4H-carborundum (P6_3mc), C-on-Si antisite defect paired with P at the Si position, 4H polytype, charge +1, C1 symmetry, local vibrational mode: the 4th highest of 7, mostly of atoms other than the defect's C and P, in a phonon gap / r²SCAN / squared amplitude of the mode's normalized mass-weighted eigenvector on one C atom 1.67 Å from the defect's C 0.22 / squared amplitude of the normalized mass-weighted eigenvector on a C atom 1.84 Å from the defect P 0.13 / proportion of the vibrational mode's kinetic energy localised on the carbon neighbour with the greater share among the 2 at 1.68 Å from the defect's carbon 0.11 / KE(defect C)/KE(mode) 0.08 / kinetic energy distribution (KED) fraction of the mode for C at 1.68 Å from the defect C (lower-share atom of 2) 0.07 / squared amplitude of the mode's normalized mass-weighted eigenvector on one C atom 1.72 Å from the defect's C 0.06
Si (elemental silicon), C interstitial defect, charge 0, C2v symmetry, local vibrational mode: the 2nd highest of 2, mainly a stretch of Si-C / r²SCAN / KE(defect C)/KE(mode) 0.74 / squared amplitude of the normalized mass-weighted eigenvector on a Si atom 1.73 Å from the defect C 0.23 / squared amplitude of the normalized mass-weighted eigenvector on a Si atom 1.81 Å from the defect C 0.02 / tilt of the defect C atom's oscillation direction away from ⟨100⟩ 20 deg
low quartz (silicon(IV) oxide), C at the Si position paired with a Na interstitial defect, charge +1, C1 symmetry, local vibrational mode: the 3rd highest of 5, in a phonon gap / r²SCAN / KE(defect C)/KE(mode) 0.35 / fraction of the mode's kinetic energy on one O atom 1.36 Å from the defect C atom 0.22 / fraction of the mode's kinetic energy on one O atom 1.41 Å from the defect C atom 0.10 / fraction of the mode's kinetic energy on a nearby Si atom 0.07 / fraction of the mode's kinetic energy on one O atom 1.42 Å from the defect C atom 0.04 / fraction of the mode's kinetic energy on a nearby O atom 0.04
monoclinic hafnium(IV) oxide, H interstitial defect, charge +1, C1 symmetry, local vibrational mode: the 2nd highest of 2, a bend or wag of H across its bond to O / r²SCAN / KE(defect H)/KE(mode) 0.89 / fraction of the mode's kinetic energy on one O atom 0.98 Å from the defect H atom 0.06